First-principles data

crystal & symmetry & system & theory & remark & result \\
\hline
barium hexafluoronickelate(IV) & R-3m, No. 166 & - & AM05 & doubtful & mean electron mass 2.29 m_e \\
Eu2InBi5 & I4/mmm, No. 139 & - & HSE06 & not the ground state & bulk modulus 45 GPa \\
Co3FeAl4 & P4/mmm & - & PBEsol+SOC & - & density of states within about 0.2 eV of the Fermi level 0.520 states/eV per atom; largest spin moment on one atom 0.339 μB; largest orbital moment on one atom, in size 0.016 μB \\
Ru2AgCu4 & R3m, No. 160 & - & PBEsol & - & energy of formation 0.3 eV/atom \\
ScNbNi4Al2 & P-6m2, No. 187 & - & r2SCAN & - & density of states within about 0.2 eV of the Fermi level 0.718 states/eV per atom; shear modulus (Hill average) 65.47 GPa; Young's modulus (Hill average) 172.2 GPa; elastic constant C11 262.8 GPa; elastic constant C12 116.1 GPa; elastic constant C13 99.89 GPa \\
CuInHf2O6 & R3, No. 146 & - & MACE-MPA-0 (machine-learned potential) & - & bulk modulus 140 GPa \\
Mg2CdBN3 & P6_3/mmc, No. 194 & - & PET-OMAD-S (machine-learned potential) & without LO-TO splitting & top optical phonon 1772 cm-1 \\
Y2ScAlN4 & C2/m & - & PET-OMat-S+D3(BJ) (machine-learned potential) & without LO-TO splitting & top optical phonon 622 cm-1 \\
Nb3Mo2Ru & Cmmm, No. 65 & -0.75% biaxial strain parallel to (001) & PET-OMAD-S (machine-learned potential) & - & volume 16 Å³/atom \\
HfCd & P4/nmm, No. 129 & - & LDA & doubtful: it includes the strain energy of another functional's geometry & energy of formation -0.1 eV/atom \\
Pd8AuGe2 & C2/m, No. 12 & -3% biaxial strain parallel to (001) & r2SCAN & - & longest distance from Ge to its first shell of neighbours 2.747 Å; strain normal to the (001) plane 4.274 % \\
HfTa2Fe3 & P4/mmm & on the lattice of NbTa2Fe3 & r2SCAN & - & transverse speed of sound in a polycrystal 2.581 km/s; elastic Debye temperature 353.0 K \\